Calculated properties

non-crystalline Si<sub>3</sub>N<sub>4</sub> with 4.3 surface NH<sub>2</sub> and 4.3 surface NH per square nanometer, reaction N-H* + Ru(EtCp)2 → N-Ru(EtCp)* + EtCpH (Ru(EtCp)2 = bis(ethylcyclopentadienyl)ruthenium) at a full inhibitor layer of acetylacetone (enol) (bound by Hacac + NH2* → C5H7O2* + NH3; 3.4 per nm²), simulation cell cross-section 1.16 nm² / ωB97M-V//r2SCAN+rVV10 (remark: not checked against measurements; from a constrained structure, not a true saddle; its edge-sharing tetrahedra may be unusually reactive; one patch of a glass that a learned potential made; the slab has a lower form) / energy of the transition state with respect to the separated reactants: 5.92 eV / activation barrier relative to the adsorbed state: 6.81 eV / transition-state destabilization by the inhibitor (positive if raised), inhibited minus uninhibited surface at their respective best sites: 3.93 eV
Hf<sub>0.5</sub>Zr<sub>0.5</sub>O<sub>2</sub>:Ce (Pca2₁, Ce on 12.5% of cation sites), zero pressure, one Hf<sub>14</sub>Zr<sub>14</sub>Ce<sub>4</sub>O<sub>64</sub> SQS / r2SCAN+rVV10 / mean Born charge of cerium: 5.53 e / mean Born charge of hafnium: 5.31 e / mean Born charge of zirconium: 5.39 e / mean Born charge of oxygen: -2.69 e
wurtzite-structured Al<sub>0.75</sub>Sc<sub>0.25</sub>N(0001) thin film with titanium-terminated TiB<sub>2</sub>(0001) top and bottom electrodes shorted together, 8 cation planes thick, ordered alloy with zigzag chains of the rarer cation, AlB2-type TiB2 strained to fit the film, abrupt single-domain model, at the interface that the polarization points away from / r2SCAN+rVV10 (remark: not checked against measurements; the electrode is strained by up to 6.8%) / area-normalised count of contacts from film nitrogen to electrode titanium: 11.1 per nm² / closest N(film)···Ti(electrode) contact: 1.97 Å / average N–Ti contact length (N in the film, Ti in the electrode): 1.99 Å / area-normalised count of contacts from film scandium to electrode titanium: 8.4 per nm² / closest Sc(film)···Ti(electrode) contact: 3.11 Å / average Sc–Ti contact length (Sc in the film, Ti in the electrode): 3.12 Å
H-covered Si(001)-2×1, reaction SiCl2(g) + H* → SiHCl2* (insertion in a surface bond) at a surface Ge atom next to Si, 2.36 nm² cell / transition-state theory on HSE06-D3(BJ)//r2SCAN+rVV10 (remark: not checked against measurements) / common logarithm of the rate constant in s⁻¹ for the adsorbed reactant to cross the barrier at 800 °C: 9.8 / common logarithm of the rate constant in s⁻¹ for the adsorbed reactant to cross the barrier at 1000 °C: 10.3
amorphous indium zinc oxide with an atomic In:Zn ratio of 1:5, Zn atom (bonded to 4 O at 1.93 to 1.99 Å), defect-free, melt-quenched sample 1 / r2SCAN with semicore states (remark: such values missed their lab check; a learned potential made the glass) / ⁶⁷Zn NMR quadrupolar coupling parameter C_Q: 15.0 MHz
2H-WS2 [P63/mmc], Cl on S's site / DD-RSH-CAM (remark: this method missed its lab check on levels) / zero-phonon energy for hole capture at a centre of charge 0: 1.08 eV / Franck-Condon shift d<sub>FC</sub> for capture of a hole by a center of charge 0: 0.41 eV / average phonon energy ⟨ħω⟩ for hole trapping at a defect of charge 0: 23 meV / lower-bound estimate of the Huang–Rhys parameter S for hole trapping in charge state 0: 17.6 / classical NMP hole-capture barrier (initial charge state 0): 0.27 eV / peak photon energy emitted if hole capture by the 0 charge state is radiative: 0.67 eV
one F atom replacing one O atom in amorphous In-Ga-Zn oxide (In:Ga:Zn atomic ratio 2:1:3), in place of an O atom that was bonded to two Zn (1.94, 1.97 Å) and two In (2.12, 2.27 Å) / DD-PBE0 (remark: a learned potential made the glass; not checked against measurements; one site in one model; the ion has left its site, so it's more like an interstitial near a neutral vacancy) / charge-state transition level (1+/1-) under the CBM: -0.19 eV
aqueous conversion of [Ce(C4H4O6)(H2O)6]²⁺ (square antiprismatic, singlet, ligand bound by 1 alcohol O and 1 carboxyl O, protonated at alcohol O and carboxyl O) to [Ce(C4H4O6)(H2O)7]²⁺ (tricapped trigonal prismatic, singlet, ligand bound by 1 alcohol O and 1 carboxyl O, protonated at alcohol O and carboxyl O), balanced by liquid water; ligand, in any protonation state: L-tartrate / r2SCAN-D4/SMD//B3LYP-D4 with no outer waters (remark: not checked against measurements) / standard ΔG at 25 °C: 7.2 kJ/mol
a Ge dangling bond (backed by two Ge and one Si) near the interface of SiO2 on relaxed Si0.25Ge0.75(001), 0.5 Å into the Si0.25Ge0.75 from interface 2, total charge 0, reaction: Ge• + H2 → Ge-H + H / RPBE (remark: one path at one site in one model; the released atom ends up bonded, not free; the reactants have a lower arrangement; the same calculation in HSE06 missed its lab check) / relative energy of the initial state (zero: separated neutral dangling bond and H<sub>2</sub> gas molecule): 0.95 eV
LaCl<sub>3</sub> (10-10) surface, reaction La* + 3 Cl* + HI(g) → La vacancy + LaCl2I(g) + HCl(g) at a top La atom (originally bonded to 8 Cl), 1.96 nm^2 surface supercell / RPBE//r2SCAN+rVV10 (remark: r2SCAN+rVV10 missed its lab check on which materials etch) / net reaction energy per atom removed: 2.25 eV
O at the symmetric [1-100] tilt grain boundary with (11-21) boundary plane in hcp Ru, Γ = 1/0.84 atoms/nm² / DFT-r2SCAN (remark: this method missed its lab check) / solute binding energy at the most stable site relative to an interstitial site in bulk Ru, negative if bound: -0.60 eV
wurtzite ZnO [P6<sub>3</sub>mc, No. 186], Ru-for-Zn substitution (RuZn), charge +3, spin 1/2, about Cs symmetry, nucleus: Zn with 3 O at 1.89 to 1.96 Å, 3.12 Å from the atom with the most spin / PBEsol on HSE06 geometries / quadrupole coupling constant of ⁶⁷Zn: 53.1 MHz / N↑ − N↓ in the atom's Voronoi cell: 0.013 electrons
gaseous ZrCl4(AsH3)⁻, doublet, anion of: (arsine)tetrachlorozirconium / ωB97X-D3(BJ) / largest Cl–Zr–Cl bond angle: 135 degrees
the gas-phase reaction SiI3CH3 → CH3 + SiI3 / r2SCAN-D4//PBE0-D3(BJ) (remark: not checked against measurements) / reaction enthalpy Δ<sub>r</sub>H at T = 298 K: 320.2 kJ/mol
gaseous OMCTS, name: octamethylcyclotetrasiloxane / r2SCAN-D4//ωB97X-D3(BJ) (remark: this method's mean absolute error is over its lab check's limit) / vertical ionisation energy (VIE): 8.69 eV
the gas-phase ion-pair formation e⁻ + Zn(OMe) → Zn⁺ + OCH3⁻ + e⁻ / B2GP-PLYP-D3(BJ)//ωB97X-D3(BJ) (remark: not checked against measurements) / 0 K thermochemical limit for the reaction: 8.98 eV
melt-quenched amorphous InGaZnO<sub>4</sub> (quench rate 270 K/ps), O atom (neighbours Ga at 1.83 Å (which has 4 O), Ga at 1.87 Å (4 O), In at 2.16 Å (5 O); 2.41 Å from the defect) at an O vacancy (charge +2; the missing O was bonded to 3 In and 1 Ga; nearest metals In at 2.2 Å, In at 2.3 Å, Ga at 2.3 Å, In at 2.7 Å and In at 3.4 Å), spectral broadening 1 eV, measured ZnO peak used as the energy calibration standard / r2SCAN with half a core hole (remark: such values missed their lab check; a learned potential made the glass; the structure isn't a minimum in HSE06) / leading-edge position of the O K-edge XAS at σ<sub>abs</sub> = 0.25 Mb: 532.64 eV / intensity-weighted mean energy of the O K-edge absorption (528–548 eV): 538.69 eV / O K-edge NEXAFS peak position (1st of 2): 536.7 eV / photon energy of O K-edge absorption peak 2 of 2: 542.9 eV
bare Co(0001) slab, reaction [C6H5N]H* + CoCp2 → [C6H5N]Co(C5H5)* + CpH (CoCp2 = bis(cyclopentadienyl)cobalt) at a full inhibitor layer of aniline (bound by aniline → C6H6N* + ½ H2; 2.0 per nm²), at a gas pressure of 10 Pa, in a 1.47 nm² simulation cell / transition-state theory on rev-vdW-DF2//r2SCAN+rVV10 (remark: not checked against measurements; a spectator ligand has slipped on or left its metal; its electronic state is in doubt; with estimated vibrations) / log10 of the forward rate constant from the adsorbed state (s⁻¹) at 250 °C: -5.0
loss of OH from InH(OH) to give InH in the gas phase / CCSD(T)//ωB97X-D3(BJ) (remark: not checked against measurements) / BDE at 0 K: 2.40 eV
defect complex of an oxygen vacancy and an added hydrogen atom near the a-HfO<sub>2</sub>/a-InGaZnO<sub>4</sub> heterointerface, 5.7 Å into the a-HfO<sub>2</sub> from interface 1 / DFT-HSE06 (remark: one site in one model; shallow levels aren't counted; the passivant doesn't stay bonded at the defect; includes a wider rearrangement of the stack) / lowest-formation-energy charge state across the whole amorphous InGaZnO<sub>4</sub> band gap: 3 e
CHC(O)O* dissociation to CC(O)O* + H* at the (110) surface of molybdenum / rev-vdW-DF2 / breaking C-H bond distance at the TS: 1.51 Å / magnitude of the imaginary vibrational wavenumber at the saddle point, slab kept rigid: 1065 cm⁻¹ / total net Bader charge of the adsorbed species in the TS geometry: -1.87 e / zero-point energy contribution to the forward activation barrier: -0.14 eV
Al-doped monoclinic HfO<sub>2</sub> (P21/c) with Al on 12.5% of cation sites and charge-compensating vacancies on 3.12% of O sites, -2% biaxial strain relative to the polar phase's (001) plane, lowest-energy orientation for this phase, one Hf<sub>28</sub>Al<sub>4</sub>O<sub>62</sub> SQS cell / r2SCAN+rVV10 / crystal volume per cation-sublattice site: 32.55 Å^3 / average in-plane normal stress, (σ<sub>1</sub> + σ<sub>2</sub>)/2, tension positive: -5.5 GPa
A-type La<sub>2</sub>O<sub>3</sub>, Zr-vacancy pair (ZrLa–VLa), at the energy minimum of the migration path / DFT-PBEsol (remark: a rival form or path lies close; not checked against measurements) / ΔV<sub>rel</sub> (q = -2, E<sub>F</sub> = E<sub>V</sub>): -1.6 Å^3 / relaxation volume in charge state -2 with the Fermi level at the conduction band minimum: -2.3 Å^3
an isolated pair of neutral Li and Ag atoms, lowest electronic state found, the interaction energy over the bare nuclei's repulsion / scalar-relativistic r2SCAN (remark: not checked against measurements) / screening function at an interatomic distance of 0.35 Å: 0.144 / screening function at an interatomic distance of 0.4 Å: 0.115 / screening function at an interatomic distance of 0.45 Å: 0.0932 / screening function at an interatomic distance of 0.5 Å: 0.0763 / screening function at an interatomic distance of 0.6 Å: 0.0532 / screening function at an interatomic distance of 0.7 Å: 0.0380